* CoIr(10-11) slab (P-3m1), 6.6 Å thin film: HSE06 hybrid DFT (remark: doubtful: it includes the strain energy of another functional's geometry) specific surface energy 2.62 J/m2
* ordered Cd0.5Zn0.5S(010) slab (Cm), 9.8 Å thin film: HSE06 hybrid DFT specific surface energy 0.41 J/m2
* ceria (CeO2) (Fm-3m), (111) surface, 9.3 Å film: MACE-MPA-0 (machine-learned potential) specific surface energy 0.58 J/m2; vs experimental value: CeO2 (Fm-3m): mean surface energy = 1.16 J/m² (surface enthalpy, anhydrous surface, averaged over facets, calorimetry on nanoparticles)
* Y6ZnSe5 (C2/m), (010) surface, 6.1 Å film: DFT-LDA (remark: doubtful: it includes the strain energy of another functional's geometry) specific surface energy 1.13 J/m2
* SrPtCuAl5 (Imm2), (010) surface, 14.6 Å film: SevenNet-0 (machine-learned potential) specific surface energy 0.88 J/m2
* CuHfPdTi(110) slab (P4mm), 9.1 Å thin film: DFT-LDA (remark: doubtful: it includes the strain energy of another functional's geometry) specific surface energy 1.97 J/m2
* BaCrO4Sr(010) slab (P21/m), 11.5 Å thin film: SevenNet-0 (machine-learned potential) specific surface energy 0.39 J/m2
* ZrO2 (C2/m), (110) surface, 9.0 Å film: HSE06 hybrid DFT specific surface energy 0.81 J/m2; vs experimental value: ZrO2 (phase not stated): mean surface energy = 0.6 J/m²
* Pt5PdGe2Si (Amm2), (010) surface, 22.8 Å film: DFT (PBEsol) specific surface energy 1.49 J/m2
* Ag2Al2Cu(010) slab (Imm2), 7.5 Å thin film: SCAN+rVV10 (remark: doubtful: it includes the strain energy of another functional's geometry) specific surface energy 1.48 J/m2
* FeCu2Al4 (I4/mmm), (101) surface, 11.5 Å film: WC (remark: doubtful: it includes the strain energy of another functional's geometry) specific surface energy 1.77 J/m2
* Ga3N2P (C2), (100) surface, 15.2 Å film: PET-MAD-S 1.6 (machine-learned potential) specific surface energy 0.92 J/m2
* In3PdSc4(110) slab (P4/mmm), 9.3 Å thin film: HSE06 hybrid DFT (remark: doubtful: it includes the strain energy of another functional's geometry) specific surface energy 1.09 J/m2
* Co2Sn3 (P63/mmc), (0001) surface, 6.3 Å film: SevenNet-l3i5 (machine-learned potential) specific surface energy 0.71 J/m2
* Ag4SiO4 (P42/n), (001) surface, 7.0 Å film: HSE06 hybrid DFT specific surface energy 0.66 J/m2
* BRh6Sc2(111) slab (Fm-3m), 9.1 Å thin film: r2SCAN+SOC (remark: doubtful: it includes the strain energy of another functional's geometry) specific surface energy 2.26 J/m2
* Nb2Au (P4/nmm), (100) surface, 10.1 Å film: HISS+SOC (remark: doubtful: it includes the strain energy of another functional's geometry) specific surface energy 2.44 J/m2
* Hg2MgSeTe2(010) slab (Cm), 6.8 Å thin film: MS0 (remark: doubtful: it includes the strain energy of another functional's geometry) specific surface energy 0.23 J/m2
* N2Pt(001) slab (Pa-3), 7.2 Å thin film: DFT (PBEsol) specific surface energy -0.43 J/m2
* ZrTa2C3 (C2/c), (010) surface, 14.3 Å film: r2SCAN+rVV10+SOC (remark: doubtful: it includes the strain energy of another functional's geometry) specific surface energy 3.57 J/m2
* HfPo(001) slab (Fm-3m), 8.9 Å thin film: HSE06 hybrid DFT (remark: doubtful: it includes the strain energy of another functional's geometry) specific surface energy 0.21 J/m2
* Ag2HgS3SnTe(010) slab (Cm), 12.3 Å thin film: BEEF-vdW (remark: doubtful: it includes the strain energy of another functional's geometry) specific surface energy 0.24 J/m2
* Ba5Sr2(11-20) slab (R-3m), 3.4 Å thin film: BEEF-vdW (remark: doubtful: it includes the strain energy of another functional's geometry) specific surface energy 0.38 J/m2
* CuFe5Ni6(010) slab (Cmmm), 10.5 Å thin film: DFT (PBEsol) specific surface energy 2.78 J/m2
* GaMgNi2(110) slab (P4/mmm), 4.1 Å thin film: r2SCAN+rVV10 specific surface energy 1.50 J/m2
* Al2Ir2NiRu3(110) slab (P4/mmm), 7.7 Å thin film: SevenNet-0 (machine-learned potential) specific surface energy 2.18 J/m2
* BiCu3Sn2(10-10) slab (P63/mmc), 7.3 Å thin film: DFT (PBEsol) specific surface energy 0.74 J/m2
* Ni6RhZr2(001) slab (C2/m), 12.0 Å thin film: r2SCAN meta-GGA specific surface energy 2.35 J/m2
* ordered Ca3Ga0.5Al0.5(100) slab (I4/mmm), 7.9 Å thin film: DFT (PBEsol) specific surface energy 0.62 J/m2
* RbSbS2 (P-1), (001) surface, 11.5 Å film: r2SCAN meta-GGA specific surface energy 0.15 J/m2
* AuGeLaSr(110) slab (F-43m), 10.6 Å thin film: BEEF-vdW (remark: doubtful: it includes the strain energy of another functional's geometry) specific surface energy 0.68 J/m2
* BaPt2Sb2(110) slab (C2/m), 9.5 Å thin film: MACE-MPA-0 (machine-learned potential) specific surface energy 0.56 J/m2